Task: estimate the transition-state theory on HSE06-D3(BJ)//r²SCAN+rVV10 result for tetrakis(tert-butoxo)hafnium adsorbed on a full inhibitor layer of (dimethylamino)trimethylsilane (bound by SiMe3(NMe2) + H* → SiC3H9* + C2H7N; 2.8 per nm²) on amorphous SiO₂ surface with an OH density of 4.1 nm⁻² (1.45 nm² supercell, gas pressure 10 Pa) (remark: not checked against measurements; one patch of a glass that a learned potential made; the slab has a lower form; with estimated vibrations).
Answer: log10 θ_mol,eq (fractional, non-reactive) at 250 °C -9.3

Task: estimate the HSE06 result for Li2PtIn [F-43m] (r2SCAN structure).
Answer: ballistic conductance per unit area across the (001) plane 0.829 ×10¹⁵ S/m², ballistic conductance per unit area across the (110) plane 0.788 ×10¹⁵ S/m² and ballistic conductance per unit area across the (111) plane 0.799 ×10¹⁵ S/m²

Task: estimate the r²SCAN result for Ce-doped tetragonal Hf₀.₅Zr₀.₅O₂ (P42/nmc) with 25% of the cation sites substituted (zero pressure, one Hf₁₂Zr₁₂Ce₈O₆₄ SQS) (remark: the tetragonal cell has distorted in this method).
Answer: shortest pseudocubic lattice parameter 5.179 Å, intermediate pseudocubic lattice parameter 5.180 Å and largest of the three pseudocubic cell lengths 5.304 Å

Q: What does r²SCAN give for V_O near the interface of orthorhombic Hf₀.₅Zr₀.₅O₂ with its (100) face on amorphous Al₂O₃ (0.0 Å into the amorphous Al2O3 from interface 1, total charge +1, reaction: H in the O vacancy → the vacancy + H on a nearby anion) (remark: one path at one site in one model; the products have a lower arrangement; not checked against measurements)?
A: The activation energy of the reverse reaction is 0.05 eV and the total-energy change from initial to final state is 2.65 eV.